DFT results

compound; case; method; remark; segregation energy from its most stable site in bulk W (negative if bound) [eV]
O_i in bcc W at the asymmetric Σ75 GB (3 -4 0)/(2 -11 10), 52.2°; site ranked 3 of 117 from the most stable by a learned potential, 0.66 solute atoms per nm²; RPBE; not checked against measurements; -3.10